First-principles data

When BaCd2P2 (space group P-3m1) (-2.4% biaxial (0001) strain at constant perpendicular cell length) is calculated with PBE, the ⟨dNN⟩ is 2.750 Å, the minimum first-shell distance around Ba is 3.211 Å and the distance from Ba to its farthest first-shell neighbor is 3.211 Å.
When BaSrPt10 (space group P6/mmm) (+2% biaxial (0001) strain at constant perpendicular cell length) is calculated with PBE, the ⟨dNN⟩ is 2.816 Å, the minimum first-shell distance around Ba is 3.261 Å and the distance from Ba to its farthest first-shell neighbor is 3.581 Å.
We ran LDA on BiInO2Te (space group I4mm) (on the lattice of BiInO2Se) and found that its ⟨dNN⟩ is 2.380 Å and its average distance from the Te site to its 21 nearest neighbors is 3.483 Å.
We ran PBEsol on a 2D sheet of IrRuCl6 (-1% uniaxial strain along the shortest lattice vector) and found that its ⟨dNN⟩ is 2.333 Å, its out-of-plane distance between the outermost atoms is 2.617 Å, its minimum first-shell distance around Ir is 2.331 Å, its distance from Ir to its farthest first-shell neighbor is 2.333 Å and its in-plane lateral strain is 0.424 %.
We ran PBEsol on a 2D sheet of LuNbN2Br2 (with the lattice vectors of ScNbN2Br2) and found that its ⟨dNN⟩ is 2.270 Å, its out-of-plane distance between the outermost atoms is 5.954 Å and its average distance from the Lu site to its 4 nearest neighbors is 2.212 Å.
When LiAg3Cl2Br2 (space group P4mm) (uniaxial ε_[100] = +2%, ε⊥ = 0) is calculated with PBE, the ⟨dNN⟩ is 2.699 Å, the minimum first-shell distance around Cl is 2.448 Å and the distance from Cl to its farthest first-shell neighbor is 2.875 Å.
We ran PBEsol on Mo3Si3C5 (space group Cm) (with the lattice vectors of Nb3Si3C5) and found that its ⟨dNN⟩ is 1.927 Å and its average distance from the Mo site to its 9 nearest neighbors is 2.450 Å.
When TiS (space group R-3m) (on the lattice of MnS) is calculated with PBEsol, the ⟨dNN⟩ is 2.517 Å and the average distance from the Ti site to its 6 nearest neighbors is 2.517 Å.
We ran PBE on B2 ruthenium aluminide (uniaxial ε_[001] = +2.4%, ε⊥ = 0) and found that its ⟨dNN⟩ is 2.622 Å, its minimum first-shell distance around Ru is 2.622 Å and its distance from Ru to its farthest first-shell neighbor is 2.622 Å.
When Hf3TiC4 (space group Pmmm) (+2% biaxial strain in the (001) plane, other dimensions held) is calculated with PBEsol, the ⟨dNN⟩ is 2.277 Å, the minimum first-shell distance around C is 2.255 Å and the distance from C to its farthest first-shell neighbor is 2.328 Å.
We ran PBE on InGa3Sb4 (space group Pmm2) (+3.6% [001]/[100] shear strain) and found that its ⟨dNN⟩ is 2.702 Å, its minimum first-shell distance around Ga is 2.682 Å and its distance from Ga to its farthest first-shell neighbor is 2.732 Å.
When V2NbTa2C5 (space group Cm) (+2.4% [100]/[010] shear strain) is calculated with PBE, the ⟨dNN⟩ is 2.114 Å, the minimum first-shell distance around Ta is 2.102 Å and the distance from Ta to its farthest first-shell neighbor is 2.316 Å.